When a P substitutional on O (P$_\text{O}$) in MgO (charge state -1) is calculated with HSE06, the P-Mg bond length (6 nearest Mg atoms) is 2.25 Å and the harmonic phosphorus–magnesium stretch constant for the 6 closest magnesium atoms is 10.7 eV/Å².